{"compound": "KScSe2", "space_group": "R-3m", "system": "neutral Se interstitial, 28-atom cell, from the pure elements", "method": "vdW-DF-cx", "remark": "doubtful: it includes the strain energy of another functional's geometry", "ΔEf [eV]": 1.62}
{"compound": "TaHf2Te6", "space_group": "C2/m, no. 12", "method": "HSE06+D3(BJ)", "calculated Eg [eV]": 0.00}
{"compound": "NbCoCu", "space_group": "Amm2", "method": "r²SCAN", "D(E) averaged from about 0.4 eV below to about 0.4 eV above EF [states/eV per atom]": 0.917, "spin polarization near the Fermi level [%]": -13.21, "largest atomic spin magnetic moment [Bohr magnetons]": 1.768}
{"compound": "Cs2ThI6", "space_group": "Fm-3m", "method": "PET-MAD-S 1.6 (machine-learned potential)", "remark": "without LO-TO splitting", "highest Γ-point phonon frequency [cm⁻¹]": 143}